Calculated properties

Ca2Pd6Ga (#12)
functional: r2SCAN+D3(BJ)-ATM
volume: 17.8 Å3/atom

CuBi3O6 (P2/m), (110) surface, 12.6 Å film
functional: r2SCAN+D4
calculated bandgap: 0.56 eV

TiNb2TaCo4Si4 (#25)
functional: DFT-PBEsol
formation enthalpy: -0.40 eV atom⁻¹

In2GaAlSe6 (#15)
functional: r2SCAN+rVV10
formation enthalpy: -0.72 eV atom⁻¹